First-principles data

At the vdW-DF2 level, CuAlO2 (R3m) (remark: doubtful: it relaxed to a cell whose proportions differ from the given one's by over 8%) shows an enthalpy of formation of -2.0 eV per atom.